Simulation summary

GaN, substitutional tungsten on the gallium site, net charge: +1, number of unpaired electrons: 2; r2SCAN meta-GGA; smallest eigenvalue of the on-site force-constant matrix of W 20.7 eV/Å²; middle eigenvalue of the on-site force-constant matrix of W 26.7 eV/Å²; on-site force constant of W along the stiffest direction 26.7 eV/Å²